Simulation summary

With r²SCAN+rVV10, we obtain for the band of the N-H stretch of hydrogen-bonded NH2 bonded to Si (one mode per cell) at the reacting site before the step N-HfCl(NH2)2* + NH3 → N-Hf(NH2)3* + HCl (earlier: HfCl4 binds at N-H and loses Cl as HCl, then NH3 replaces the grafted group's Cl with NH2, releasing HCl (twice)) on β-Si3N4(0001) with 6.0 NH2 and 6.0 NH per nm² (1.5 nm² cell) (remark: such values missed their lab check in r2SCAN+rVV10; rough for a hydrogen-bonded group) an anharmonic wavenumber (Morse estimate) of 3081 cm-1. With r²SCAN+rVV10, we obtain for the band of the O-H stretch of hydrogen-bonded OH bonded to Si (the 3rd highest in wavenumber of 4 such; one mode per cell) at the reacting site before the step Si-O-H* + HfCl4 → Si-O-HfCl3* + HCl (earlier: SiCl4 binds at O-H and loses Cl as HCl, then H2O replaces the grafted group's Cl with OH, releasing HCl (three times)) on low-cristobalite SiO2(101) (single-silanol coverage: 4.9 nm⁻²) (1.6 nm² cell) (remark: such values missed their lab check in r2SCAN+rVV10; rough for a hydrogen-bonded group) an anharmonic wavenumber (Morse estimate) of 3264 cm-1. With r²SCAN+rVV10, we obtain for the band of the O-H stretch of hydrogen-bonded OH bonded to two Hf (the lower in wavenumber of 2 such; one mode per cell) at the reacting site before the step O-H* + O-MoO2Cl* → (O)2MoO2* + HCl (earlier: MoO2Cl2 binds at O-H and loses Cl as HCl) on hydroxylated monoclinic HfO2(-111) with terminal and bridging OH densities of 2.3 and 2.3 nm⁻² respectively (1.3 nm² cell) (remark: such values missed their lab check in r2SCAN+rVV10; other bonds also changed, which the equation doesn't show; rough for a hydrogen-bonded group) an anharmonic wavenumber (Morse estimate) of 2976 cm-1.